1. CsNa2CuO2 (space group Pnnm), temperature: 300: r2SCAN lattice thermal conductivity in its best direction at 300 K by the Boltzmann equation in r2SCAN 1.63 W/(m K), lattice thermal conductivity in its worst direction at 300 K by the Boltzmann equation in r2SCAN 1.24 W/(m K), ratio of the best direction's lattice thermal conductivity to the worst's at 300 K by the Boltzmann equation in r2SCAN 1.32, mean lattice thermal conductivity with one isotope of each element at 300 K by the Boltzmann equation in r2SCAN 1.46 W/(m K), mean width of the phonons, as a share of their frequency, in r2SCAN at 300 K 4.2 %, share of the lattice thermal conductivity that is tunnelling between modes in r2SCAN at 300 K 14 %
2. TiRuTe (space group F-43m), temperature: 300: r2SCAN lattice thermal conductivity in its best direction at 300 K by the Boltzmann equation in r2SCAN 19.47 W/(m K), lattice thermal conductivity in its worst direction at 300 K by the Boltzmann equation in r2SCAN 19.47 W/(m K), ratio of the best direction's lattice thermal conductivity to the worst's at 300 K by the Boltzmann equation in r2SCAN 1.00, mean lattice thermal conductivity with one isotope of each element at 300 K by the Boltzmann equation in r2SCAN 20.80 W/(m K), mean width of the phonons, as a share of their frequency, at 300 K by the Boltzmann equation in r2SCAN 0.4 %, share of the lattice thermal conductivity that is tunnelling between modes at 300 K by the Boltzmann equation in r2SCAN 0.0 %
3. Cs₂SnTe₅ (space group I4/mcm), temperature: 300: r2SCAN lattice thermal conductivity in its best direction at 300 K by the Boltzmann equation in r2SCAN 0.71 W/(m K), lattice thermal conductivity in its worst direction at 300 K by the Boltzmann equation in r2SCAN 0.31 W/(m K), ratio of the best direction's lattice thermal conductivity to the worst's at 300 K by the Boltzmann equation in r2SCAN 2.29, mean lattice thermal conductivity with one isotope of each element at 300 K by the Boltzmann equation in r2SCAN 0.44 W/(m K), mean width of the phonons, as a share of their frequency, in r2SCAN at 300 K 4.0 %, share of the lattice thermal conductivity that is tunnelling between modes in r2SCAN at 300 K 22 %
4. NaSb(BO3)2 (space group R-3), temperature: 300: r2SCAN lattice thermal conductivity in its best direction at 300 K by the Boltzmann equation in r2SCAN 16.57 W/(m K), lattice thermal conductivity in r2SCAN at 300 K in the worst direction 2.83 W/(m K), ratio of the lattice thermal conductivity in r2SCAN at 300 K in the best direction to that in the worst 5.8, mean lattice thermal conductivity with one isotope of each element at 300 K by the Boltzmann equation in r2SCAN 12.11 W/(m K), mean width of the phonons, as a share of their frequency, at 300 K by the Boltzmann equation in r2SCAN 1.3 %, share of the lattice thermal conductivity that is tunnelling between modes at 300 K by the Boltzmann equation in r2SCAN 2 %
5. RhIrS₃ (space group R-3), temperature: 300: r2SCAN lattice thermal conductivity in its best direction at 300 K by the Boltzmann equation in r2SCAN 22.67 W/(m K), lattice thermal conductivity in its worst direction at 300 K by the Boltzmann equation in r2SCAN 22.52 W/(m K), ratio of the best direction's lattice thermal conductivity to the worst's at 300 K by the Boltzmann equation in r2SCAN 1.01, mean lattice thermal conductivity with one isotope of each element at 300 K by the Boltzmann equation in r2SCAN 22.84 W/(m K), mean width of the phonons, as a share of their frequency, at 300 K by the Boltzmann equation in r2SCAN 0.4 %, share of the lattice thermal conductivity that is tunnelling between modes at 300 K by the Boltzmann equation in r2SCAN 0.0 %
6. potassium aurate(III) (space group Cmcm), temperature: 300: r2SCAN lattice thermal conductivity in its best direction at 300 K by the Boltzmann equation in r2SCAN 12.72 W/(m K), lattice thermal conductivity in r2SCAN at 300 K in the worst direction 1.40 W/(m K), ratio of the lattice thermal conductivity in r2SCAN at 300 K in the best direction to that in the worst 9.1, mean lattice thermal conductivity with one isotope of each element at 300 K by the Boltzmann equation in r2SCAN 5.53 W/(m K), mean width of the phonons, as a share of their frequency, in r2SCAN at 300 K 3.0 %, share of the lattice thermal conductivity that is tunnelling between modes at 300 K by the Boltzmann equation in r2SCAN 4 %
7. Zr₂N₂Se (space group P6₃/mmc), temperature: 300: r2SCAN lattice thermal conductivity in its best direction at 300 K by the Boltzmann equation in r2SCAN 21.27 W/(m K), mean lattice thermal conductivity with one isotope of each element at 300 K by the Boltzmann equation in r2SCAN 20.24 W/(m K), share of the heat-carrying phonons' scattering that is by four-phonon collisions at 300 K by the Boltzmann equation in r2SCAN 5 %, free path beyond which half of the heat is carried at 300 K by the Boltzmann equation in r2SCAN 43.8 nm
8. CuRhO₂ (space group P6₃/mmc), temperature: 300: r2SCAN lattice thermal conductivity in its best direction at 300 K by the Boltzmann equation in r2SCAN 86.68 W/(m K), lattice thermal conductivity in its worst direction at 300 K by the Boltzmann equation in r2SCAN 84.68 W/(m K), ratio of the best direction's lattice thermal conductivity to the worst's at 300 K by the Boltzmann equation in r2SCAN 1.02, mean lattice thermal conductivity with one isotope of each element at 300 K by the Boltzmann equation in r2SCAN 89.04 W/(m K), mean width of the phonons, as a share of their frequency, at 300 K by the Boltzmann equation in r2SCAN 0.4 %, share of the lattice thermal conductivity that is tunnelling between modes at 300 K by the Boltzmann equation in r2SCAN 0.0 %
9. LiNbO3-type magnesium titanium trioxide (space group R3c), temperature: 300: r2SCAN lattice thermal conductivity in its best direction at 300 K by the Boltzmann equation in r2SCAN 12.75 W/(m K), lattice thermal conductivity in its worst direction at 300 K by the Boltzmann equation in r2SCAN 12.22 W/(m K), ratio of the best direction's lattice thermal conductivity to the worst's at 300 K by the Boltzmann equation in r2SCAN 1.04, mean lattice thermal conductivity with one isotope of each element at 300 K by the Boltzmann equation in r2SCAN 12.73 W/(m K), mean width of the phonons, as a share of their frequency, at 300 K by the Boltzmann equation in r2SCAN 1.3 %, share of the lattice thermal conductivity that is tunnelling between modes at 300 K by the Boltzmann equation in r2SCAN 4 %
10. YMg₂ZnN₃ (space group P6₃/mmc), temperature: 300: r2SCAN lattice thermal conductivity in its best direction at 300 K by the Boltzmann equation in r2SCAN 14.90 W/(m K), mean lattice thermal conductivity with one isotope of each element at 300 K by the Boltzmann equation in r2SCAN 13.20 W/(m K), share of the heat-carrying phonons' scattering that is by four-phonon collisions at 300 K by the Boltzmann equation in r2SCAN 4 %, free path beyond which half of the heat is carried at 300 K by the Boltzmann equation in r2SCAN 43.3 nm
11. RbAlSi₂O₆ (space group C222₁), temperature: 300: r2SCAN lattice thermal conductivity in its best direction at 300 K by the Boltzmann equation in r2SCAN 1.77 W/(m K), lattice thermal conductivity in its worst direction at 300 K by the Boltzmann equation in r2SCAN 1.20 W/(m K), ratio of the best direction's lattice thermal conductivity to the worst's at 300 K by the Boltzmann equation in r2SCAN 1.48, mean width of the phonons, as a share of their frequency, at 300 K by the Boltzmann equation in r2SCAN 6.2 %, share of the lattice thermal conductivity that is tunnelling between modes at 300 K by the Boltzmann equation in r2SCAN 41 %, share of the heat-carrying phonons' scattering that is by four-phonon collisions at 300 K by the Boltzmann equation in r2SCAN 26 %
12. Y₂BiIn₃O₉ (space group P6₃cm), temperature: 300: r2SCAN lattice thermal conductivity in its best direction at 300 K by the Boltzmann equation in r2SCAN 6.68 W/(m K), mean lattice thermal conductivity with one isotope of each element at 300 K by the Boltzmann equation in r2SCAN 6.64 W/(m K), share of the heat-carrying phonons' scattering that is by four-phonon collisions at 300 K by the Boltzmann equation in r2SCAN 7 %, free path beyond which half of the heat is carried at 300 K by the Boltzmann equation in r2SCAN 92.7 nm
13. scheelite-type SrZnF₄, temperature: 300: r2SCAN lattice thermal conductivity in its best direction at 300 K by the Boltzmann equation in r2SCAN 1.97 W/(m K), lattice thermal conductivity in its worst direction at 300 K by the Boltzmann equation in r2SCAN 1.71 W/(m K), ratio of the best direction's lattice thermal conductivity to the worst's at 300 K by the Boltzmann equation in r2SCAN 1.15, mean lattice thermal conductivity with one isotope of each element at 300 K by the Boltzmann equation in r2SCAN 1.89 W/(m K), mean width of the phonons, as a share of their frequency, in r2SCAN at 300 K 5.4 %, share of the lattice thermal conductivity that is tunnelling between modes in r2SCAN at 300 K 24 %
14. Cs₂Na₄WO₆ (space group P-3m1), temperature: 300: r2SCAN lattice thermal conductivity in its best direction at 300 K by the Boltzmann equation in r2SCAN 2.26 W/(m K), mean lattice thermal conductivity with one isotope of each element at 300 K by the Boltzmann equation in r2SCAN 2.10 W/(m K), mean width of the phonons, as a share of their frequency, in r2SCAN at 300 K 3.6 %, share of the lattice thermal conductivity that is tunnelling between modes in r2SCAN at 300 K 17 %, share of the heat-carrying phonons' scattering that is by four-phonon collisions at 300 K by the Boltzmann equation in r2SCAN 11 %, free path beyond which half of the heat is carried at 300 K by the Boltzmann equation in r2SCAN 5.0 nm
15. K₃Cu₃P₂ (space group R-3m), temperature: 300: r2SCAN+rVV10 lattice thermal conductivity in its best direction at 300 K by the Boltzmann equation in r2SCAN 1.46 W/(m K), lattice thermal conductivity in its worst direction at 300 K by the Boltzmann equation in r2SCAN 1.23 W/(m K), ratio of the best direction's lattice thermal conductivity to the worst's at 300 K by the Boltzmann equation in r2SCAN 1.19, mean lattice thermal conductivity with one isotope of each element at 300 K by the Boltzmann equation in r2SCAN 1.39 W/(m K), mean width of the phonons, as a share of their frequency, in r2SCAN with dispersion forces at 300 K 3.0 %, share of the lattice thermal conductivity that is tunnelling between modes in r2SCAN with dispersion forces at 300 K 12 %
16. Tl₂Cu₂ZrSe₄ (space group C2/m), temperature: 300: r2SCAN lattice thermal conductivity in its best direction at 300 K by the Boltzmann equation in r2SCAN 1.08 W/(m K), lattice thermal conductivity in its worst direction at 300 K by the Boltzmann equation in r2SCAN 0.28 W/(m K), ratio of the best direction's lattice thermal conductivity to the worst's at 300 K by the Boltzmann equation in r2SCAN 3.88, mean lattice thermal conductivity with one isotope of each element at 300 K by the Boltzmann equation in r2SCAN 0.69 W/(m K), mean width of the phonons, as a share of their frequency, in r2SCAN at 300 K 6.8 %, share of the lattice thermal conductivity that is tunnelling between modes in r2SCAN at 300 K 22 %
17. LiLaTiO4 (space group P4/nmm), temperature: 300: r2SCAN lattice thermal conductivity in its best direction at 300 K by the Boltzmann equation in r2SCAN 7.40 W/(m K), mean lattice thermal conductivity with one isotope of each element at 300 K by the Boltzmann equation in r2SCAN 6.59 W/(m K), share of the heat-carrying phonons' scattering that is by four-phonon collisions at 300 K by the Boltzmann equation in r2SCAN 8 %, free path beyond which half of the heat is carried at 300 K by the Boltzmann equation in r2SCAN 11.9 nm
18. LuSBr (space group Pbcn), temperature: 300: r2SCAN+D4 lattice thermal conductivity in its best direction at 300 K by the Boltzmann equation in r2SCAN 4.81 W/(m K), mean lattice thermal conductivity with one isotope of each element at 300 K by the Boltzmann equation in r2SCAN 3.32 W/(m K), share of the heat-carrying phonons' scattering that is by four-phonon collisions at 300 K by the Boltzmann equation in r2SCAN 17 %, free path beyond which half of the heat is carried at 300 K by the Boltzmann equation in r2SCAN 48.7 nm
19. lanthanum orthoniobate (space group P2₁/c), temperature: 300: r2SCAN lattice thermal conductivity in its best direction at 300 K by the Boltzmann equation in r2SCAN 3.62 W/(m K), mean lattice thermal conductivity with one isotope of each element at 300 K by the Boltzmann equation in r2SCAN 3.00 W/(m K), share of the heat-carrying phonons' scattering that is by four-phonon collisions at 300 K by the Boltzmann equation in r2SCAN 5 %, free path beyond which half of the heat is carried at 300 K by the Boltzmann equation in r2SCAN 16.4 nm
20. SrHgSn₂O₆ (space group Pmn2₁), temperature: 300: r2SCAN lattice thermal conductivity in its best direction at 300 K by the Boltzmann equation in r2SCAN 1.86 W/(m K), lattice thermal conductivity in its worst direction at 300 K by the Boltzmann equation in r2SCAN 1.56 W/(m K), ratio of the best direction's lattice thermal conductivity to the worst's at 300 K by the Boltzmann equation in r2SCAN 1.19, mean lattice thermal conductivity with one isotope of each element at 300 K by the Boltzmann equation in r2SCAN 1.69 W/(m K), mean width of the phonons, as a share of their frequency, in r2SCAN at 300 K 5.1 %, share of the lattice thermal conductivity that is tunnelling between modes at 300 K by the Boltzmann equation in r2SCAN 34 %
21. CaMgSi (space group Pnma): r2SCAN lattice thermal conductivity in its best direction at 300 K by the Boltzmann equation in r2SCAN 5.89 W/(m K), free path beyond which half of the heat is carried at 300 K by the Boltzmann equation in r2SCAN 23.5 nm, mean lattice thermal conductivity with one isotope of each element at 300 K by the Boltzmann equation in r2SCAN 5.80 W/(m K), share of the heat-carrying phonons' scattering that is by four-phonon collisions at 300 K by the Boltzmann equation in r2SCAN 7 %
22. bismuth scandium oxide (space group Pnma), temperature: 300: r2SCAN lattice thermal conductivity in its best direction at 300 K by the Boltzmann equation in r2SCAN 2.80 W/(m K), lattice thermal conductivity in its worst direction at 300 K by the Boltzmann equation in r2SCAN 2.71 W/(m K), ratio of the best direction's lattice thermal conductivity to the worst's at 300 K by the Boltzmann equation in r2SCAN 1.03, mean lattice thermal conductivity with one isotope of each element at 300 K by the Boltzmann equation in r2SCAN 2.74 W/(m K), mean width of the phonons, as a share of their frequency, in r2SCAN at 300 K 4.1 %, share of the lattice thermal conductivity that is tunnelling between modes in r2SCAN at 300 K 20 %
23. NaMgVO4 (space group Cmcm), temperature: 300: r2SCAN lattice thermal conductivity in its best direction at 300 K by the Boltzmann equation in r2SCAN 3.31 W/(m K), mean lattice thermal conductivity with one isotope of each element at 300 K by the Boltzmann equation in r2SCAN 2.94 W/(m K), share of the heat-carrying phonons' scattering that is by four-phonon collisions at 300 K by the Boltzmann equation in r2SCAN 19 %, free path beyond which half of the heat is carried at 300 K by the Boltzmann equation in r2SCAN 4.1 nm, lattice thermal conductivity along a at 300 K by the Boltzmann equation in r2SCAN 2.86 W/(m K), lattice thermal conductivity along b at 300 K by the Boltzmann equation in r2SCAN 2.62 W/(m K)
24. RbLaO2 (space group R-3m), temperature: 300: r2SCAN lattice thermal conductivity in its best direction at 300 K by the Boltzmann equation in r2SCAN 5.46 W/(m K), lattice thermal conductivity in r2SCAN at 300 K in the worst direction 2.37 W/(m K), ratio of the lattice thermal conductivity in r2SCAN at 300 K in the best direction to that in the worst 2.3, mean lattice thermal conductivity with one isotope of each element at 300 K by the Boltzmann equation in r2SCAN 4.44 W/(m K), mean width of the phonons, as a share of their frequency, in r2SCAN at 300 K 3.2 %, share of the heat-carrying phonons' scattering that is by four-phonon collisions at 300 K by the Boltzmann equation in r2SCAN 14 %